Relaxed structures from a DFT study of these cases:
- perovskite CaTiO3 with 2 Ba for Ca and 2 Zr for Ti in 8 formula units; one quasi-random cell, stress-free
- perovskite BaZrO3; stress-free

They can include metastable forms, forms that only their symmetry keeps from distorting, and reference structures, such as a clean host or a free molecule. Many lattices were held, and may come from another functional. Learned potentials proposed many of the starting structures, and made any amorphous part.

A crystal, started in the perovskite structure (BaCa3Ti3ZrO12), loosely relaxed in PBEsol with the lattice free:
{"group": "Cc", "cell": {"a": 10.992, "b": 11.001, "c": 7.949, "beta": 90.43}, "sites": [["Ba", "4a", 0.0058, 0.0007, 0.0077], ["Ca", "4a", 0.2499, 0.243, 0.5573], ["Ca", "4a", 0.256, 0.2379, 0.9975], ["Ca", "4a", 0.4948, 0.0018, 0.9787], ["O", "4a", 0.0391, 0.263, 0.4861], ["O", "4a", 0.0936, 0.3966, 0.1938], ["O", "4a", 0.1201, 0.1144, 0.7594], ["O", "4a", 0.1378, 0.3536, 0.7988], ["O", "4a", 0.143, 0.1423, 0.2109], ["O", "4a", 0.2409, 0.4501, 0.4937], ["O", "4a", 0.2593, 0.0305, 0.4886], ["O", "4a", 0.362, 0.1358, 0.7825], ["O", "4a", 0.3657, 0.3555, 0.191], ["O", "4a", 0.3889, 0.3766, 0.7683], ["O", "4a", 0.3972, 0.1043, 0.2071], ["O", "4a", 0.4596, 0.2493, 0.4844], ["Ti", "4a", 0.0091, 0.2537, 0.2617], ["Ti", "4a", 0.2561, 0.003, 0.2603], ["Ti", "4a", 0.4949, 0.2441, 0.263], ["Zr", "4a", 0.2461, 0.4956, 0.2469]]}

A crystal, started in the perovskite structure (BaCa3Ti3ZrO12), relaxed in PBEsol with the lattice free:
{"group": "Cc", "cell": {"a": 11.007, "b": 11.015, "c": 7.942, "beta": 90.27}, "sites": [["Ba", "4a", 0.4941, 0.4987, 0.4905], ["Ca", "4a", 0.0046, 0.4987, 0.0269], ["Ca", "4a", 0.2454, 0.2595, 0.0054], ["Ca", "4a", 0.2463, 0.2576, 0.553], ["O", "4a", 0.04, 0.2472, 0.488], ["O", "4a", 0.11, 0.3913, 0.7676], ["O", "4a", 0.1163, 0.128, 0.2016], ["O", "4a", 0.1346, 0.3693, 0.1956], ["O", "4a", 0.1387, 0.1466, 0.7849], ["O", "4a", 0.2428, 0.4697, 0.4902], ["O", "4a", 0.2543, 0.051, 0.4979], ["O", "4a", 0.3609, 0.3554, 0.7715], ["O", "4a", 0.3731, 0.1386, 0.1706], ["O", "4a", 0.3809, 0.3829, 0.2223], ["O", "4a", 0.4063, 0.1016, 0.7845], ["O", "4a", 0.4596, 0.2341, 0.486], ["Ti", "4a", 0.0025, 0.2547, 0.2669], ["Ti", "4a", 0.2412, 0.4917, 0.2607], ["Ti", "4a", 0.492, 0.2438, 0.2631], ["Zr", "4a", 0.2544, 0.0055, 0.2514]]}

A crystal, started in the perovskite structure (BaCa3Ti3ZrO12), relaxed in r2SCAN+rVV10 with the lattice free:
{"group": "Cc", "cell": {"a": 11.035, "b": 11.043, "c": 7.946, "beta": 90.23}, "sites": [["Ba", "4a", 0.4941, 0.4988, 0.4912], ["Ca", "4a", 0.0048, 0.4987, 0.025], ["Ca", "4a", 0.2457, 0.2599, 0.0047], ["Ca", "4a", 0.2468, 0.2579, 0.5502], ["O", "4a", 0.0397, 0.248, 0.4881], ["O", "4a", 0.1101, 0.3913, 0.7686], ["O", "4a", 0.1168, 0.1285, 0.2026], ["O", "4a", 0.1343, 0.3696, 0.1974], ["O", "4a", 0.1379, 0.1465, 0.7841], ["O", "4a", 0.2421, 0.4704, 0.4905], ["O", "4a", 0.2552, 0.0508, 0.4977], ["O", "4a", 0.3611, 0.3559, 0.7708], ["O", "4a", 0.3735, 0.1382, 0.1718], ["O", "4a", 0.3796, 0.3818, 0.2232], ["O", "4a", 0.4052, 0.103, 0.7854], ["O", "4a", 0.4604, 0.2336, 0.4862], ["Ti", "4a", 0.0028, 0.255, 0.2667], ["Ti", "4a", 0.2411, 0.4918, 0.2607], ["Ti", "4a", 0.4923, 0.2434, 0.2629], ["Zr", "4a", 0.2545, 0.0052, 0.251]]}

A crystal, started in the perovskite structure (BaCa3Ti3ZrO12), relaxed in LDA with the lattice free:
{"group": "Cc", "cell": {"a": 10.915, "b": 10.925, "c": 7.825, "beta": 90.24}, "sites": [["Ba", "4a", 0.4942, 0.4991, 0.4895], ["Ca", "4a", 0.005, 0.4976, 0.0264], ["Ca", "4a", 0.2452, 0.2601, 0.005], ["Ca", "4a", 0.2458, 0.2588, 0.5505], ["O", "4a", 0.0396, 0.2463, 0.4899], ["O", "4a", 0.1088, 0.3922, 0.769], ["O", "4a", 0.1163, 0.1282, 0.2008], ["O", "4a", 0.135, 0.3686, 0.1967], ["O", "4a", 0.1394, 0.1478, 0.7861], ["O", "4a", 0.2428, 0.4706, 0.4928], ["O", "4a", 0.2547, 0.0536, 0.4981], ["O", "4a", 0.3597, 0.3552, 0.7714], ["O", "4a", 0.3729, 0.1387, 0.1681], ["O", "4a", 0.3808, 0.3826, 0.2233], ["O", "4a", 0.4081, 0.0999, 0.7864], ["O", "4a", 0.4594, 0.2335, 0.4886], ["Ti", "4a", 0.0021, 0.2552, 0.2649], ["Ti", "4a", 0.2415, 0.4925, 0.2591], ["Ti", "4a", 0.4922, 0.2434, 0.2615], ["Zr", "4a", 0.2547, 0.005, 0.2507]]}
